At the r2SCAN+U level, monoclinic CaCrF5 (C2/c, monoclinic) shows a nearest-neighbour Cr–F distance of 1.88 Å and a nearest-neighbour Ca–F distance of 2.20 Å.
At the DFT-r2SCAN level, Mg2CuZn (Cmcm) shows a width of the photon-energy range with hyperbolic dispersion of 0.00 eV and an average interband ε₂ between 800 and 2500 nm of 72.
According to DFT-r2SCAN, SrRu2Ga2B (P4/mmm) has a bare Drude plasma energy of 3.92 eV, an unscreened plasma energy (minimum over polarisation directions) of 3.69 eV, a lowest plasmon energy of 14.85 eV, an absorptance averaged over the solar spectrum in the opaque limit of 54 %, a T_lum (film thickness 10 nm) of 34 % and a width of the photon-energy range with hyperbolic dispersion of 0.00 eV.
According to r2SCAN+rVV10, C8H17B10NO (P21) has a band gap pressure coefficient of -152 meV/GPa, a calculated slope of E_g versus the natural logarithm of volume of 1.62 eV, a calculated volume deformation potential of the minimum direct band gap of 1.52 eV and a bulk modulus under hydrostatic loading of 10.7 GPa.
According to DFT-r2SCAN, Pt3Au2 (R-3m) (remark: metallic, and in good metals electrons carry most of the heat) has a bulk-to-shear modulus ratio of 5.13, a longitudinal speed of sound of 3.71 km s⁻¹, a shear-wave speed c_s of 1.46 km s⁻¹, an average sound velocity of 1.65 km s⁻¹, a θ_D of 195 K and a minimum lattice thermal conductivity κ_min of 0.58 W/m-K.
According to r2SCAN+rVV10, rhombohedral Rb3La3US8 (R-3m, rhombohedral) has an absolute local spin moment on U including SOC of 1.75 Bohr magnetons and a net spin moment with SOC of 1.88 μB per formula unit.
At the DFT-r2SCAN level, monoclinic K2W2O7 (P21/c, monoclinic) shows a shear modulus G of 32.4 GPa, an E-modulus of 82.3 GPa, a Poisson's ratio of 0.27, a crystal density of 5.78 g/cm^3, a bulk modulus under hydrostatic loading of 52.0 GPa and a universal anisotropic index of 1.9.
According to r2SCAN+rVV10 shifted to the HSE06 gap, trigonal Mn2SCl2 (P-3m1, trigonal) has a real part of the refractive index at 589 nm with the electric field perpendicular to c of 2.17 and a c-axis refractive index at 589 nm of 2.10.